Crystal; Symmetry; Functional; Remark; Formation energy per atom [eV per atom]; experimental value
BaSr3Hg4In4; Pm; BEEF-vdW; -; -0.40; -
LaPt2AgSi2; P-3m1, no. 164; MACE-MPA-0 (machine-learned potential); -; -0.78; -
Hf3As4; I-43d, no. 220; rev-vdW-DF2; doubtful: it includes the strain energy of another functional's geometry; -0.82; -
Sc2AsPO6; R3m, no. 160; HSE; doubtful: it includes the strain energy of another functional's geometry; -2.57; -
TaNb5N3; Cm, no. 8; GGA-PBEsol; -; -1.07; -
CsMg2Cd2As3; P4mm; SCAN; -; -0.56; -
HfMoCN; Pmn21, no. 31; PET-MAD-S 1.6 (machine-learned potential); -; -0.71; -
LuYTa2O8; P2; MACE-MPA-0+D3(BJ) (machine-learned potential); -; -3.50; -
ordered Y2Si1.5Ge0.5O7; Pm, no. 6; r²SCAN; -; -3.33; -
ordered In0.6Ga0.4Sb; Cm, no. 8; HSE; -; -0.23; -
Hf2ZrTa3Cr6; Cmmm, no. 65; PET-OMat-S (machine-learned potential); -; 0.10; -
chalcopyrite copper indium telluride; -; BEEF-vdW; -; -0.27; formation enthalpy -0.2775 eV/atom
La10PN; P2/m; PET-OMAD-S (machine-learned potential); -; -0.46; -
Ti2CuAl3; R-3m, no. 166; r²SCAN+D3(BJ); -; -0.45; -
GaAlO3; R32, no. 155; r²SCAN; -; -2.68; -
Hf3TeSe; Cmcm, no. 63; r²SCAN+D3(BJ); -; -0.89; -
CsK3Au2Sb2; Pm; GGA-PBEsol; -; -0.47; -
SnSe2; P63/mmc; PET-OMat-S (machine-learned potential); doubtful: it includes the strain energy of another functional's geometry; -0.12; SnSe2 (P-3m1): formation enthalpy -124.7 kJ/mol (298 K)
MgYPt2; P4/mmm, no. 123; OFR2; -; -1.00; -
LiBaGaSb2; I-4m2, no. 119; r²SCAN; -; -0.80; -
HfZnIn2; P4/mmm, no. 123; RPA@r²SCAN; -; -0.15; -
Ba2SrZnS4; Cmmm, no. 65; WC; doubtful: it includes the strain energy of another functional's geometry; -1.54; -
Sc3Ru2Cu; P4/mmm; GGA-PBEsol; -; -0.49; -
zirconium monogermanide; P63/mmc, no. 194; MACE-MPA-0 (machine-learned potential); doubtful: it relaxed to a cell whose proportions differ from the given one's by over 8%; -0.60; -
WPtNi2; I-4m2, no. 119; RPA@r²SCAN; -; -0.16; -
V2MoAl; Ama2, no. 40; r²SCAN+SOC; -; -0.23; -
AlAu2Cu9; P-3m1, no. 164; WC; doubtful: it includes the strain energy of another functional's geometry; -0.06; -
Cs2CaZn2Se3S; Cm; GGA-PBEsol; -; -1.22; -
Sc3AgZn3Si2; P-62m; HSE; doubtful: it includes the strain energy of another functional's geometry; -0.60; -
Ba3GeO; Imma; r²SCAN; -; -1.51; -
ordered Ti2Ni2InSb0.5P0.5; I-4, no. 82; GGA-PBEsol; -; -0.56; -
Sc2Hf2O7; Fd-3m, no. 227; SevenNet-l3i5 (machine-learned potential); -; -3.34; -